Calculated properties

formula	symmetry	functional	remark	mixing energy relative to Cu3Ag2Zn and Cu3Ag2Cd in the Cmmm structure [meV per atom]
orthorhombic Cu6Ag4ZnCd	Amm2, no. 38	rMS-RPBEl	doubtful: it includes the strain energy of another functional's geometry	5.865